DFT results

## scheelite-type MoBaO4 [I4_1/a], biaxially strained by +1.5% in the (001) plane
HSE06 results
computed lowest direct bandgap: 5.682 eV
E_strained − E_unstrained: 2.001 meV atom⁻¹
mean in-plane normal stress in the tension-positive convention: 1.408 GPa
measured: unstrained MoBaO4 (scheelite, I41/a): optical gap 4.47 eV (powder, ball-milled 30 min at 850 rpm, crystallite size 27 nm, UV-Vis absorption)

## AgLuTeSe [P2/m]
SCAN+rVV10 results
computed lowest direct bandgap: 0.847 eV